{"compound": "monoclinic ordered ZrS1.5Se0.5", "space_group": "Pm", "method": "vdW-DF3-opt1", "Voigt–Reuss–Hill shear modulus [GPa]": 25.29, "Hill-averaged Young's modulus [GPa]": 61.65, "νH": 0.219}
{"compound": "cubic MgMo2O4", "space_group": "Fd-3m", "system": "3 GPa", "method": "DFT-HSE06", "DOS within ~0.4 eV of EF [states/eV per atom]": 0.332}
{"compound": "Cu3Au-type HfPt3", "system": "(001) biaxial strain, ε∥ = -2.25%, ε⊥ = 0", "method": "DFT (LDA)", "remark": "without LO-TO splitting", "highest Γ-point phonon frequency [cm^-1]": 200}
{"compound": "cubic ScRhNiGa", "space_group": "F-43m", "method": "DFT-PBEsol", "volume [Å³/atom]": 14}
{"compound": "MoNb", "space_group": "Fd-3m", "method": "DFT-HSE06", "remark": "doubtful", "DOS within ~0.2 eV of EF [states/eV per atom]": 0.570, "mean carrier speed at the Fermi energy [10⁵ m/s]": 8.719}
{"compound": "cubic Ag3AsSe4", "space_group": "P-43m", "method": "DFT-HSE06", "speed of sound (longitudinal, polycrystalline) [km/s]": 3.259, "transverse elastic wave velocity in the polycrystal [km/s]": 1.429, "Debye temperature from elastic constants [K]": 161.0}
{"compound": "monoclinic zirconium trisulfide (ZrS3)", "space_group": "P2_1/m", "system": "uniaxially strained by -2% along [100]", "method": "HSE06+D3", "volume [Å³/atom]": 21}
{"compound": "hexagonal YCu3Al2", "space_group": "P6/mmm", "method": "DFT (LDA)", "DOS within ~0.2 eV of EF [states/eV per atom]": 0.439}
{"compound": "SnSi6C7", "space_group": "I-4m2", "method": "DFT-PBEsol", "Debye temperature from elastic constants [K]": 941.0}
{"compound": "cubic NbIrTiAl", "space_group": "F-43m", "method": "DFT-r2SCAN", "remark": "not the ground state", "a [Å]": 6.319, "crystal density [g/cc]": 9.477, "average nearest-neighbor distance [Å]": 2.736}
{"compound": "cubic La2CdSi", "space_group": "Fm-3m", "method": "DFT-r2SCAN", "formation enthalpy [eV/atom]": -0.5}
{"compound": "orthorhombic InAlPAs", "space_group": "Pmm2", "system": "(001) biaxial strain, ε = +1%", "method": "PET-OMAD-S (machine-learned potential)", "lattice thermal conductivity (κxx + κyy + κzz)/3 at 300 K [W/m-K]": 21.57, "mean phonon thermal conductivity κph at 300 K, excluding phonon-isotope scattering [W/m-K]": 21.62}
{"compound": "monoclinic BeMn3Te4", "space_group": "Cm", "method": "DFT-r2SCAN", "volume [Å³/atom]": 29}
{"compound": "OsHBr6", "space_group": "C2/m", "method": "PET-OMat-S+D3(BJ) (machine-learned potential)", "bulk modulus B0 [GPa]": 12}
{"compound": "Mg4TaNbN6", "space_group": "Cm", "system": "+1.6% biaxial strain in the (100) plane", "method": "DFT-HSE06", "computed lowest direct bandgap [eV]": 4.011}
{"compound": "triclinic Hf2NbV5S12", "space_group": "P1", "system": "(001) biaxial strain, ε = +3.6%", "method": "DFT-PBEsol", "remark": "without LO-TO splitting", "highest Γ-point phonon frequency [cm^-1]": 435}
{"compound": "orthorhombic AuBPAs", "space_group": "Pmm2", "method": "DFT-r2SCAN", "volume [Å³/atom]": 16}
{"compound": "orthorhombic Na2H2I3Br", "space_group": "Fmm2", "method": "DFT-r2SCAN", "crystal density [g/cc]": 3.719, "average nearest-neighbor distance [Å]": 2.214, "a [Å]": 7.834, "cell parameter along the b axis [Å]": 10.90, "length of lattice vector c [Å]": 10.64, "avg. NN distance at the Na site (8 neighbors) [Å]": 3.431}
{"compound": "Mg2TeF2", "space_group": "I4/mmm", "method": "PET-MAD-S 1.6 (machine-learned potential)", "C44 [GPa]": 10.30, "νH": 0.312, "speed of sound (longitudinal, polycrystalline) [km/s]": 4.791, "transverse elastic wave velocity in the polycrystal [km/s]": 2.503, "Debye temperature from elastic constants [K]": 334.3}
{"compound": "monoclinic In2Al2N3Sb", "space_group": "Pm", "method": "DFT-PBEsol", "bulk modulus B0 [GPa]": 102}
{"compound": "tetragonal PoGa2S4", "space_group": "I4/m", "method": "DFT-PBEsol", "orientationally averaged effective hole mass (harmonic average) [mₑ]": 0.743, "Voigt–Reuss–Hill shear modulus [GPa]": 20.60, "Hill-averaged Young's modulus [GPa]": 46.65, "C11 [GPa]": 51.78, "C12 [GPa]": -11.88, "C13 [GPa]": 9.30}
{"compound": "orthorhombic gadolinium scandate (GdScO3)", "space_group": "Pnma", "system": "uniaxially strained by -3% along [001]", "method": "DFT-PBEsol", "distance from gadolinium to the furthest atom in its first coordination sphere [Å]": 2.856, "mean strain normal to the load axis [%]": 0.971}
{"compound": "orthorhombic WZrSi2", "space_group": "Imm2", "method": "DFT-HSE06", "formation enthalpy [eV/atom]": -0.2}
{"compound": "tetragonal MnFe2Al3", "space_group": "P4/mmm", "method": "WC", "net magnetization [μB per atom]": 0.5}